DFT results

Au₃CuSn₃ (#148) / SG4 / cell volume per atom: 20 Å^3/atom